Simulation summary

amorphous Si2N2O with NH2, OH and NH surface densities of 1.7, 3.4 and 3.4 nm⁻², respectively, etch step (*N)(*O)2Si(NH2) + HCl(g) → (*O)2SiCl(NH2) + *NH (HCl breaking the Si-N back bond), 1.18 nm² slab cell, reaction at the Si with starting bonds of 1.63 and 1.64 Å to O and 1.71 and 1.72 Å to N, of which the 1.72 Å one is cleaved | r2SCAN+rVV10 (remark: its edge-sharing tetrahedra may be unusually reactive; one patch of a glass that a learned potential made; one site of one small amorphous model; the surface is metastable, as it has a lower form) | length of the newly formed Si–Cl bond in the product 2.11 Å | length of the newly formed N–H bond in the product 1.01 Å
α-cristobalite SiO2(101) with 4.9 Si-CH3 per nm², etch step (*O)3Si(CH3) + HCl(g) → (*O)2SiCl(CH3) + *OH (HCl breaking the Si-O back bond), 1.63 nm² cell | r2SCAN+rVV10 | length of the newly formed Si–Cl bond in the product 2.06 Å | length of the newly formed O–H bond in the product 0.96 Å